Calculated properties

r²SCAN on r²SCAN+rVV10 geometries run on fluorinated bixbyite Y2O3(111) with a bridging fluorine density of 3.1 × 10¹⁴ cm⁻², surface Y atom (bonded to 5 O, and to 2 O of the adsorbate; 1.4 Å below the adsorbate-free surface's top heavy atom) beside reacted hexafluoroacetylacetone (enol) (split into C5HF6O2 (on Y) and H (on O)), θ = 0.52 nm⁻² (remark: other products may be lower) finished: ground-state QTAIM charge of Y = 2.24 e, QTAIM charge of Y in the presence of the core hole, including the hole's charge = 2.57 e